With AM05, we obtain for Sr2TiMnO6 (P4/mmm) (remark: not the ground state; doubtful: it includes the strain energy of another functional's geometry) a formation energy of -2.83 eV per atom.

Calculations on HfO₄Sn (#115) with GGA-PBE (remark: doubtful: it includes the strain energy of another functional's geometry) yield a formation energy of -2.49 eV per atom.

With r²SCAN, we obtain for CSi2O6 (C2) a formation energy of -2.33 eV per atom.

With GGA-PBEsol, we obtain for Ag₃IrN (#221) a formation energy of 0.99 eV per atom.

Calculations on AsBa₂O₆Ta (#225) with PW91 yield a formation energy of -2.63 eV per atom.

Calculations on As₂Cu₃Pd (#115) with MACE-MPA-0 (machine-learned potential) yield a formation energy of -0.07 eV per atom.

With MACE-MPA-0 (machine-learned potential), we obtain for O₆PbSrTi₂ (#99) a formation energy of -2.88 eV per atom.

With PET-OMat-S (machine-learned potential), we obtain for Co₃PdSi₈ (#12) a formation energy of -0.40 eV per atom.

Calculations on O₃SnZn (#155) with GGA-PBEsol yield a formation energy of -1.58 eV per atom.

With PET-OMat-S (machine-learned potential), we obtain for Ba₂CaH₈Sn (#99) (remark: doubtful: it includes the strain energy of another functional's geometry) a formation energy of -0.29 eV per atom.

With r²SCAN, we obtain for Ge₂NbTl (#186) (remark: doubtful: it includes the strain energy of another functional's geometry) a formation energy of 0.33 eV per atom.

Calculations on HfNb₂O₈Zr (#21) with GGA-PBEsol (remark: doubtful: it includes the strain energy of another functional's geometry) yield a formation energy of -2.98 eV per atom.